DFT results

Q: What does rev-vdW-DF2 give for Al(CH3)3 adsorbed on the Ru(0001) surface with 2.5 preadsorbed acetylacetonate ligands per nm² (1.59 nm² cell, acac: acetylacetonate) (remark: an adsorbed state may be short-lived)?
A: The longest aluminum-carbon bond length in the adsorbate is 2.03 Å.